DFT results

Within MACE-MPA-0 (machine-learned potential), Mg6Cd4TeS3Se6 in Pm, monoclinic is found to have a bulk modulus of 45 GPa.
NaBrF in I4/mmm, tetragonal (at the lattice parameters of NaClF) was studied in SCAN, where its mean electron effective mass equals 0.76 m_e.
cesium tellurite in P321, trigonal was studied in DFT-PBEsol, where its lattice constant a equals 6.756 Å, its lattice constant c equals 7.869 Å, its density equals 4.713 g/cm³ and its mean distance to the nearest neighbour equals 2.270 Å. When Cs2TeO3 (P321) is measured, a = 6.79, c = 7.972 Å.
Na2Cs4SbP in P-6m2, hexagonal was studied in r2SCAN0, where its volume equals 41.8 Å³/atom.
W2Ta in Fd-3m, cubic was studied in DFT (r2SCAN), where its volume equals 17.3 Å³/atom.
TiKCs2F6 in Fm-3m, cubic was studied in DFT (r2SCAN), where its spin polarisation near the Fermi level equals 100 % and its largest spin moment on one atom equals 0.904 μB.
AuSbS2 in Pnma, orthorhombic (at a pressure of 3 GPa) was studied in M08-HX, where its onset of strong absorption (10 per μm) equals 4.406 eV, its reflectance at 589 nm equals 24.66 %, its refractive index at 589 nm equals 2.973, its extinction coefficient at 589 nm equals 0.000, its refractive index at 193 nm equals 2.902 and its extinction coefficient at 193 nm equals 2.432.
Within DFT (r2SCAN), Au2CaBaAs2 in P-3m1, trigonal is found to have a lattice constant a of 4.491 Å, a lattice constant c of 8.513 Å, a density of 8.055 g/cm³ and a mean distance to the nearest neighbour of 2.836 Å.